| Compound | Case | Theory | Remark | Result |
|---|---|---|---|---|
| free-standing HfO₂ slab (parent phase: tetragonal P42/nmc, orientation: (110), cation layers: 2) | hkl relative to a 3.6 Å × 3.6 Å × 5.2 Å cell, unpassivated, symmetry enforced | r2SCAN+rVV10 | the same calculation in HSE06 missed its lab check; keeps its phase only while its symmetry is held; the k-mesh can miss a band edge | IE from the bulk valence band edge (two-face mean) 7.67 eV |
| a free-standing (010) film of 4 cation layers cut from polar orthorhombic (Pca21) Hf0.5Zr0.5O2 | polar axis c, Hf and Zr in alternate planes, in-plane lattice relaxed, with areas as cut, bare | HSE06 on r2SCAN+rVV10 geometries | not checked against measurements; the k-mesh can miss a band edge | mean ionization potential (IP) of the top and bottom surfaces 8.21 eV; average electron affinity (EA) of the top and bottom surfaces 3.04 eV; calculated energy band gap (counting any surface states) 5.2 eV |
| a free-standing (011) film of 8 cation layers cut from antipolar orthorhombic (Pbca) ZrO2 | indexed on a 10.1 × 5.3 × 5.1 Å cell, with 3 H2O taken up on each face per 74 Å² cell | r2SCAN+rVV10 | the same calculation in HSE06 missed its lab check; sensitive to the arrangement of H; the k-mesh can miss a band edge | bulk-based ionization potential (IP) of the surface with higher E_vac 6.72 eV; ionisation energy I from bulk E_v at the face with lower E_vac 6.69 eV |